Compound	Space group	Case	Functional	Result
YC (yttrium monocarbide)	C2/m, #12	neutral vacant Y site (5-fold site), 24-atom supercell	HSEsol	density of states within about 0.4 eV of the Fermi level 0.399 states/eV per atom
CaRhGa₃	I4mm, #107	-	r2SCAN	formation energy -0.59 eV per atom
ordered Sn₀.₅Ge₀.₅Bi₂Se₄	Cm, #8	isolated sheet, 1 ML	r2SCAN+D3(BJ)	cleavage energy 0.34 J/m²
Li2MoOF5	Cm	-	BLYP	largest spin moment on one atom 0.878 μB
W₃ZrS₆Te₂	Imm2, #44	-	r2SCAN+D3(BJ)	formation energy -0.87 eV per atom
La₂TeS₂	Fddd, #70	-	PBEsol	energy of mixing from La2Te3 and La2S3 in the Fddd structure -15.66 meV/atom
CsY₂TlSe₄	P6̄m2, #187	(112̄0) slab, 6.2-Å-thick slab	r2SCAN	surface energy 0.60 J/m²
InSnGaF₆	P3, #143	-	rVV10	formation energy -2.40 eV per atom
D022 vanadium trialuminide	I4/mmm, #139	Hg-for-Al substitution (site 2 of 2), substituted fraction x = 1/27	PBEsol	density of states within about 0.4 eV of the Fermi level 0.344 states/eV per atom
Ba₂MgAu₆Al	R3̄m, #166	-	PBEsol	formation energy -0.55 eV per atom
Pd₃Al	I4/mcm, #140	-	r2SCAN	lattice constant a 5.369 Å; lattice constant c 8.079 Å; density 9.875 g/cm³; mean distance to the nearest neighbour 2.557 Å; shortest distance between two atoms 2.514 Å
TiMoN	I41md	(110) surface, 7.4 Å film	r2SCAN	mean distance to the nearest neighbour 1.988 Å; distance between the film's outermost nuclei 6.031 Å; shortest distance between two atoms 1.852 Å